Computed values

Task: estimate the PBEsol on rescaled r2SCAN geometries result for F at a vacancy trap on the C sublattice of TiC in Fm-3m (F coordination: 6 Ti, incl. E_f(V_C) vs. elemental C, F source: HF, H2 released) (remark: not checked against measurements).
Answer: energy of solution ΔE_sol (ZPE not included) -0.60 eV and energy of solution corrected for zero-point vibrations using r2SCAN frequencies -0.66 eV